crystal & system & functional & remark & result \\
\hline
unfunctionalized RuO2(110) & ordered monolayer of the phosphonic acid C4H11O3P (R-PO(OH)2 → RPO3H* + H*, R = butyl, H* on a surface anion), packing density 5.1 molecules/nm², 2 per supercell & r²SCAN+rVV10 on rev-vdW-DF2 geometries & this kind of calculation missed its lab check; r2SCAN+rVV10's magnetism here may be an artefact; such changes were mostly too negative; not every molecule is bonded to the surface; a proton has passed between the heads, so the equation gives their average form; without spin, though the layer may be magnetic & work function change upon coating -0.43 eV \\
(111) face of bare nickel & ordered monolayer of the carboxylic acid C7H5F9O2 (R-COOH → RCOO* + ½ H2, R = 1H,1H,2H,2H-perfluorohexyl), packing density 2.4 molecules/nm², 1 per supercell & r²SCAN+rVV10 on rev-vdW-DF2 geometries & this kind of calculation missed its lab check; such changes were mostly too negative & work function change upon coating 0.33 eV \\
(100) face of bare copper & ordered monolayer of the alcohol C4H10O (R-OH → RO* + ½ H2, R = butyl), packing density 3.94 molecules/nm², 1 per supercell & rev-vdW-DF2 & this kind of calculation missed its lab check; such changes were mostly too negative & work function change upon coating -1.33 eV \\
unfunctionalized TiN(100) & ordered monolayer of the carboxylic acid C12H24O3 (R-COOH → RCOO* + ½ H2, R = 11-hydroxyundecyl), packing density 3.74 molecules/nm², 1 per supercell & optB88-vdW on rev-vdW-DF2 geometries & this kind of calculation missed its lab check; such changes were mostly too negative; noisy by about 0.05 eV & work function change upon coating 0.66 eV \\
uncovered (0001) surface of the hexagonal phase of La2O3 & ordered monolayer of the sulfonic acid C8H18O3S (R-SO3H → RSO3* + H*, R = octyl, H* on a surface anion), packing density 4.99 molecules/nm², 2 per supercell & rev-vdW-DF2 & this kind of calculation missed its lab check; such changes were mostly too negative; includes a rearrangement of the surface & work function shift ΔΦ on coating (vacuum-level step, excluding band bending) -1.58 eV \\
bare wurtzite ZnO(10-10) & ordered monolayer of the thiol C11H24S (R-SH → RS* + H*, R = undecyl, H* on a surface anion), packing density 2.98 molecules/nm², 1 per supercell & optB88-vdW on rev-vdW-DF2 geometries & this kind of calculation missed its lab check; such changes were mostly too negative & work function shift ΔΦ on coating (vacuum-level step, excluding band bending) -1.15 eV \\
bare TiO2(110) in the rutile structure & ordered monolayer of the alcohol C12H26O (R-OH → RO* + H*, R = dodecyl, H* on a surface anion), packing density 5.23 molecules/nm², 2 per supercell & optB88-vdW on rev-vdW-DF2 geometries & this kind of calculation missed its lab check; sensitive to the slab's thickness; such changes were mostly too negative; not every molecule is bonded to the surface; protons moved, so the layer isn't quite the equation's product & work function shift ΔΦ on coating (vacuum-level step, excluding band bending) -1.67 eV \\
(110) face of bare molybdenum & ordered monolayer of the carboxylic acid C11H5F17O2 (R-COOH → RCOO* + ½ H2, R = 1H,1H,2H,2H-perfluorodecyl), packing density 2.86 molecules/nm², 1 per supercell & r²SCAN+rVV10 on rev-vdW-DF2 geometries & this kind of calculation missed its lab check; such changes were mostly too negative; a carboxylate has bent over, and binds through its carbon too & work function change upon coating 0.14 eV \\
unfunctionalized GaN(10-10) & ordered monolayer of the thiol C12H10S (R-SH → RS* + H*, R = biphenyl-4-yl, H* on a surface anion), packing density 4.06 molecules/nm², 2 per supercell & rev-vdW-DF2 & this kind of calculation missed its lab check; such changes were mostly too negative & work function shift ΔΦ on coating (vacuum-level step, excluding band bending) -0.67 eV \\
bare Ga2O3(010) in its β phase & ordered monolayer of the alcohol C4H10O (R-OH → RO* + H*, R = butyl, H* on a surface anion), packing density 2.91 molecules/nm², 2 per supercell & optB88-vdW on rev-vdW-DF2 geometries & this kind of calculation missed its lab check; such changes were mostly too negative & work function shift ΔΦ on coating (vacuum-level step, excluding band bending) -1.43 eV \\
unfunctionalized RuAl(110) & ordered monolayer of the thiol C6H5F9S (R-SH → RS* + ½ H2, R = 1H,1H,2H,2H-perfluorohexyl), packing density 2.66 molecules/nm², 1 per supercell & optB88-vdW on rev-vdW-DF2 geometries & this kind of calculation missed its lab check; r2SCAN+rVV10's magnetism here may be an artefact; such changes were mostly too negative; noisy by about 0.05 eV & work function change upon coating 0.12 eV \\
adsorbate-free α-Al2O3(1-102) & ordered monolayer of the amine C6H7N (R-NH2 → RNH2*, R = phenyl), packing density 4.11 molecules/nm², 2 per supercell & optB88-vdW on rev-vdW-DF2 geometries & this kind of calculation missed its lab check; such changes were mostly too negative & work function shift ΔΦ on coating (vacuum-level step, excluding band bending) -1.78 eV \\
bare WC(0001), ending in W & ordered monolayer of the phosphonic acid C6H7O3P (R-PO(OH)2 → RPO3H* + ½ H2, R = phenyl), packing density 3.9 molecules/nm², 2 per supercell & BEEF-vdW on rev-vdW-DF2 geometries & this kind of calculation missed its lab check; such changes were mostly too negative & work function change upon coating -2.72 eV \\
bare SnO2(110) in the rutile structure & ordered monolayer of the phosphonic acid C8H19O3P (R-PO(OH)2 → RPO3H* + H*, R = octyl, H* on a surface anion), packing density 2.33 molecules/nm², 1 per supercell & optB88-vdW on rev-vdW-DF2 geometries & this kind of calculation missed its lab check; sensitive to the slab's thickness; such changes were mostly too negative; protons moved, so the layer isn't quite the equation's product & work function shift ΔΦ on coating (vacuum-level step, excluding band bending) -1.25 eV \\
4H-SiC(0001), with one OH on each top Si atom & ordered monolayer of the aminosilane C10H12F5NSi (O-H* + R-SiMe2(NMe2) → O-SiMe2R* + HNMe2, R = pentafluorophenyl), 2.44 molecules per nm², 1 per cell & optB88-vdW on rev-vdW-DF2 geometries & this kind of calculation missed its lab check; on the hexagonally stacked one of this polytype's two terraces; such changes were mostly too negative; the uncoated slab has two close forms, which differ in work function & work function shift ΔΦ on coating (vacuum-level step, excluding band bending) 0.80 eV \\
bare Co(0001) & ordered monolayer of the phosphonic acid C11H26NO3P (R-PO(OH)2 → RPO3H* + ½ H2, R = 11-aminoundecyl), 3.81 molecules per nm², 1 per cell & optB88-vdW on rev-vdW-DF2 geometries & this kind of calculation missed its lab check; such changes were mostly too negative; noisy by about 0.05 eV & work function change upon coating -2.40 eV \\